Simulation summary

Task: estimate the GGA-PBEsol result for ferroelectric LiNbO3 in R3c (-2% uniaxial strain along [11-20]).
Answer: unit cell dimension a 5.126 Å, c-axis length 13.88 Å, density ρ 4.723 g cm⁻³, average nearest-neighbor distance ⟨dNN⟩ 1.905 Å, minimum first-shell distance around Nb 1.869 Å and longest Nb bond length in the first coordination shell 2.146 Å
Experiment gives unstrained LiNbO3 (hexagonal, R3c) a = 5.147, c = 13.862 Å. Experiment gives unstrained LiNbO3 (trigonal 3m, R3c) a density of 4.64 g/cm³ (single crystal).

Q: What does PET-MAD-S 1.6 (machine-learned potential) give for ordered In0.6Ga0.4P0.8As0.2 in R3m?
A: The ΔHf is -0.40 eV atom⁻¹.